First-principles data

Crystal & Symmetry & Method & Result \\
\hline
YNi$_9$Zn$_2$ & R-3m & r²SCAN & resistivity times mean free path along worst axis 17.0 ×10⁻¹⁶ Ω m²; spin polarisation of current 26 % \\
LaY$_5$Au$_4$ & P4/mmm & r²SCAN & plasma frequency 4.05 eV; rms Fermi velocity 4.60 ×10⁵ m/s; resistivity times mean free path 14.7 ×10⁻¹⁶ Ω m²; lowest plasma frequency 2.90 eV; highest plasma frequency 4.51 eV; resistivity times mean free path along best axis 11.9 ×10⁻¹⁶ Ω m² \\
barite-type barium fluoroberyllate & - & r²SCAN & electron mass (along b) 0.47 m_e; electron mass (along a) 0.59 m_e; electron mass (along c) 0.62 m_e \\
CrPdAu$_6$ & P4/mmm & r²SCAN & volume 17.0 Å³/atom \\
Ba$_2$Pd$_3$In$_4$Sn & P-4m2 & r²SCAN & states at Fermi level with spin-orbit coupling 0.59 per eV per atom \\
CuAlCr4S8 & F-43m & r²SCAN & gap slope with pressure -25.7 meV/GPa; computed gap slope with log volume 2.53 eV; computed least direct gap slope with log volume 2.45 eV; log moment slope with log volume 0.43; hydrostatic bulk modulus 98.4 GPa \\
Ba$_3$Ga$_2$Al$_4$ & C2/m & r²SCAN & mean interband ε2 from 800 to 2500 nm 21 \\
Pd$_9$Ga$_2$Sb & P4/mmm & r²SCAN & reflectance (450 nm) 62 %; reflectance (550 nm) 65 %; reflectance (633 nm) 65 %; reflectance (650 nm) 66 % \\
La$_2$Mg$_3$Pt$_2$Al & Cm & r²SCAN & colour CIELAB (L*) 80; colour CIELAB (a*) -2; colour CIELAB (b*) 1; colour CIELAB (C*) 2 \\
La(SeO$_3$)F & P-1 & r2SCAN shifted to the HSE06 gap & refractive index at 589 nm (at 20° from a) 1.60; refractive index at 589 nm (at 9° from c) 1.73; refractive index at 589 nm (at 11° from b) 1.78 \\
Mg$_2$CdAs$_2$ & P3m1 & HSE & computed band gap 0.97 eV \\
SrMo3(BO3)4 & P1 & r2SCAN+U & mean Bader charge (Sr) 1.68 e; mean Bader charge (Mo) 2.19 e; mean Bader charge (B) 2.42 e; mean Bader charge (O) -1.50 e \\
C$_9$H$_{13}$N$_5$S$_2$ & P-1 & r2SCAN+rVV10 shifted to the HSE06 gap & onset of direct absorption at 1 per μm 3.91 eV; computed onset above band gap 0.06 eV; onset of direct absorption at 10 per μm 3.99 eV; direct absorption at 589 nm 0.00 per μm; efficiency of an ideal solar cell 0.5 μm thick by direct absorption 0.1 % \\
Zr$_6$NiSe$_2$ & P-62m & r²SCAN & interband ε2 (3 eV) 15; interband ε2 (5 eV) 8.5 \\
Ce2Sc2Si2C & I4/mmm & r²SCAN & magnetisation 0.15 T; spin polarisation at Fermi level 85 % \\
BiScO$_4$ & Cmmm & r²SCAN & mean Bader basin volume (Bi) 12.6 Å³; mean Bader basin volume (Sc) 8.5 Å³; mean Bader basin volume (O) 14.0 Å³ \\
BiMoS & C2/m & r2SCAN+rVV10 & absorption of a small sphere in water (400 to 700 nm) 11 μm²/μm³; absorption of a small sphere in water (700 to 1350 nm) 3.8 μm²/μm³ \\
NaAtBr$_2$ & R-3m & r2SCAN+rVV10 shifted to the HSE06 gap & computed onset above band gap 1.10 eV; onset of direct absorption at 10 per μm 3.81 eV; direct absorption at 589 nm 0.17 per μm; efficiency of an ideal solar cell 0.5 μm thick by direct absorption 7.9 % \\
AgIn3As2S2 & P-4m2 & r2SCAN+rVV10 & mean Bader charge (Ag) 0.41 e; mean Bader charge (In) 1.01 e; mean Bader charge (As) -0.84 e; mean Bader charge (S) -0.89 e \\
AgIn$_2$S$_4$ & Fd-3m & r²SCAN & interband ε2 (0.5 eV) 15; interband ε2 (0.75 eV) 4.9; interband ε2 (1 eV) 3.7; interband ε2 (1.25 eV) 3.4; interband ε2 (1.5 eV) 0.82; interband ε2 (2 eV) 1.4 \\
aluminium monoselenide & R3m & r2SCAN+rVV10 & mean electron mass 0.48 m_e \\
ZrIrIn5 & P4/mmm & r²SCAN & resistivity times mean free path along worst axis 27.3 ×10⁻¹⁶ Ω m² \\
Nb$_3$MoIr$_4$ & Pmmm & r²SCAN & energy of formation -0.54 eV/atom \\
NaNb$_{10}$O$_{18}$ & P2$_1$/c & r2SCAN shifted to the HSE06 gap & refractive index at long wavelengths 3.23; electronic permittivity 10.4; refractive index at 589 nm 3.33; birefringence at long wavelengths 0.437; birefringence at 589 nm 0.409; onset of direct absorption at 1 per μm 1.17 eV \\
RuGe$_2$ & C2/m & r²SCAN & shear modulus 99.1 GPa; Young's modulus 244 GPa; Poisson ratio 0.23; density 8.50 g/cm³; hydrostatic bulk modulus 144 GPa; universal anisotropy index 0.63 \\
SrZnIn$_6$ & P4/mmm & r²SCAN & width of hyperbolic range 0.00 eV; mean interband ε2 from 800 to 2500 nm 40 \\
ScMg2Pd2Ga & Pmc21 & r²SCAN & mean Bader charge (Sc) 1.61 e; mean Bader charge (Mg) 1.50 e; mean Bader charge (Pd) -2.23 e; mean Bader charge (Ga) -0.15 e \\
C$_{16}$H$_{39}$NaO$_6$Si$_3$ & R3 & r2SCAN+rVV10 shifted to the HSE06 gap & onset of direct absorption at 1 per μm 5.08 eV; computed onset above band gap 0.28 eV; onset of direct absorption at 10 per μm 6.16 eV; direct absorption at 589 nm 0.00 per μm; efficiency of an ideal solar cell 0.5 μm thick by direct absorption 0.0 % \\
Cu$_6$InO$_8$Cl & Fm-3m & r²SCAN & reflectance (450 nm) 28 %; reflectance (550 nm) 29 %; reflectance (633 nm) 27 %; reflectance (650 nm) 27 % \\
Ba$_2$GdNpO$_6$ & Fm-3m & r²SCAN & electron density of states mass 24 m_e; effective density of conduction states at 300 K 3e+21 per cm³; distance to the next conduction band of its spin 0.00 eV; hole mass 5.4 m_e; hole density of states mass 5.2 m_e; effective density of valence states at 300 K 3e+20 per cm³ \\
Hf$_2$Rh & I4/mmm & r²SCAN & elastic constant (C11) 225 GPa; elastic constant (C12) 132 GPa; elastic constant (C13) 123 GPa; elastic constant (C33) 207 GPa; elastic constant (C44) 76.7 GPa; elastic constant (C66) 72.0 GPa \\
Mg$_3$AsN & P4/mbm & r²SCAN & elastic constant (C11) 203 GPa; elastic constant (C12) 32.2 GPa; elastic constant (C13) 50.0 GPa; elastic constant (C33) 177 GPa; elastic constant (C44) 86.8 GPa; elastic constant (C66) 70.1 GPa \\